Calculated properties

Task: estimate the HSE06 result for trigonal Ga1 Ge1 H1 Sr1 (P3m1).
Answer: magnetic moment per atom 0.00 μB per atom